First-principles data

ilmenite SnZnO3 was studied in SevenNet-0 (machine-learned potential), where its V/N equals 11.9 Å3/atom.
Within PET-MAD-S 1.6 (machine-learned potential), WTaN2 (Pmc21) is found to have a V/N of 10.4 Å3/atom.